First-principles data

Crystal, Symmetry, Functional, Remark, Result
Re2C, P63/mmc, RPBE + Boltzmann transport, the same calculation in r2SCAN missed its lab check, phonon-limited electrical resistivity along a at 295 K 11.7 μΩ cm; phonon-limited electrical resistivity along c at 295 K 4.65 μΩ cm; orientationally averaged phonon-limited resistivity at 295 K 7.78 μΩ cm
4H-Ag, "P6_3/mmc, hexagonal", RPBE + Boltzmann transport, -, phonon-limited electrical resistivity along a at 295 K 2.36 μΩ cm; phonon-limited electrical resistivity along c at 295 K 2.30 μΩ cm; orientationally averaged phonon-limited resistivity at 295 K 2.34 μΩ cm
MoP, "P-6m2, hexagonal", RPBE + Boltzmann transport with electron-phonon scattering, the same calculation in r2SCAN missed its lab check, "phonon-limited electrical resistivity along a at 295 K 12.8 μΩ cm; phonon-limited electrical resistivity along c at 295 K 9.41 μΩ cm; 295 K lattice-scattering resistivity ρph (harmonic mean over the three principal axes) 11.4 μΩ cm; phonon-limited electron mean free path at 295 K, calculated as ρλ divided by the phonon-limited resistivity 9.94 nm"
LiPdIn2, "Fm-3m, cubic", r2SCAN with spin–orbit coupling + Boltzmann transport, the same calculation in r2SCAN missed its lab check, phonon-limited electrical resistivity at 295 K 9.76 μΩ cm; phonon-limited electrical resistivity at 373 K 12.5 μΩ cm; phonon-limited electrical resistivity at 673 K 22.6 μΩ cm